| Crystal | Space group | Method | Volume per atom [A^3/atom] |
|---|---|---|---|
| cubic Co$_{7}$Cu | Fm$\bar{3}$m | DFT (PBEsol) | 10 |